[r2SCAN+rVV10] Gd₄CoAt₅ (P1̄, triclinic): per-atom electron population of the occupied At(6p) states = 5.2, normalized first moment of the occupied At 6p projected density of states about EF = -4.08 eV
[r²SCAN] La₂Ga₆Al (P3̄m1, trigonal): per-atom electron population of the occupied La(5d) states = 2.2, normalized first moment of the occupied La 5d projected density of states about EF = -2.62 eV, per-atom electron population of the occupied La(4f) states = 0.2, normalized first moment of the occupied La 4f projected density of states about EF = -1.58 eV, per-atom electron population of the occupied Ga(4s) states = 1.1, normalized first moment of the occupied Ga 4s projected density of states about EF = -6.26 eV
[r2SCAN+U] CoCr2Ti3(PO4)6 (P1): per-atom electron population of the occupied P(3p) states = 1.0, centroid of the occupied P 3p PDOS (E_VBM = 0) = -7.67 eV, per-atom electron population of the occupied O(2p) states = 5.0, centroid of the occupied O 2p PDOS (E_VBM = 0) = -5.46 eV
[r²SCAN] Sr3Al2SbO9 (P-3m1): per-atom electron population of the occupied Al(3p) states = 0.7, normalized first moment of the occupied Al 3p projected density of states about EF = -4.05 eV, per-atom electron population of the occupied Sb(5s) states = 0.6, normalized first moment of the occupied Sb 5s projected density of states about EF = -8.54 eV, per-atom electron population of the occupied Sb(5p) states = 1.1, normalized first moment of the occupied Sb 5p projected density of states about EF = -5.17 eV
[r2SCAN+rVV10] Ag₂NiVSe₄ (P4̄2m, tetragonal): per-atom electron population of the occupied Ag(4d) states = 9.7, centroid of the occupied Ag 4d PDOS (E_VBM = 0) = -4.51 eV, per-atom electron population of the occupied Ni(3d) states = 8.7, centroid of the occupied Ni 3d PDOS (E_VBM = 0) = -2.32 eV, per-atom electron population of the occupied V(3d) states = 3.9, centroid of the occupied V 3d PDOS (E_VBM = 0) = -2.63 eV
[r2SCAN+rVV10] ZrSeI (Pmmn, orthorhombic): per-atom electron population of the occupied Zr(4d) states = 3.0, per-atom electron population of the occupied Se(4p) states = 4.5, normalized first moment of the occupied Se 4p projected density of states about EF = -4.32 eV, per-atom electron population of the occupied I(5p) states = 5.2, normalized first moment of the occupied I 5p projected density of states about EF = -3.33 eV
[r²SCAN] Mo₂N (Pbcn, orthorhombic): per-atom electron population of the occupied Mo(4d) states = 4.9, normalized first moment of the occupied Mo 4d projected density of states about EF = -3.20 eV, per-atom electron population of the occupied N(2p) states = 4.0, normalized first moment of the occupied N 2p projected density of states about EF = -6.98 eV
[r²SCAN] YGa₃Al₂ (C2/c, monoclinic): per-atom electron population of the occupied Al(3p) states = 2.1, normalized first moment of the occupied Al 3p projected density of states about EF = -3.65 eV
[r2SCAN+rVV10] C₁₃H₁₈N₄O₂ (P1̄, triclinic): per-atom electron population of the occupied C(2p) states = 2.8, centroid of the occupied C 2p PDOS (E_VBM = 0) = -5.28 eV, per-atom electron population of the occupied H(1s) states = 0.7, centroid of the occupied H 1s PDOS (E_VBM = 0) = -5.49 eV, per-atom electron population of the occupied O(2p) states = 4.5, centroid of the occupied O 2p PDOS (E_VBM = 0) = -4.58 eV
[r²SCAN] SrNbF₆ (R3̄m, rhombohedral): per-atom electron population of the occupied Nb(4d) states = 2.5, centroid of the occupied Nb 4d PDOS (E_VBM = 0) = -5.78 eV, per-atom electron population of the occupied F(2p) states = 5.6, centroid of the occupied F 2p PDOS (E_VBM = 0) = -6.59 eV
[r2SCAN+rVV10] CsK2IBr4 (C2/c): per-atom electron population of the occupied Br(4p) states = 5.6, centroid of the occupied Br 4p PDOS (E_VBM = 0) = -1.48 eV
[r²SCAN] Hf₂PtGe₂ (C2/m, monoclinic): per-atom electron population of the occupied Hf(5d) states = 3.1, normalized first moment of the occupied Hf 5d projected density of states about EF = -2.83 eV, per-atom electron population of the occupied Pt(5d) states = 8.9, normalized first moment of the occupied Pt 5d projected density of states about EF = -4.73 eV, per-atom electron population of the occupied Ge(4s) states = 1.3, normalized first moment of the occupied Ge 4s projected density of states about EF = -9.93 eV